Calculated properties

Formula & Space group & Case & Theory & Surface energy [J m-2] \\
\hline
cubic FeRhPdZn & #216 & (110) facet, 4.2 Å film & MACE-MPA-0 (machine-learned potential) & 1.45 \\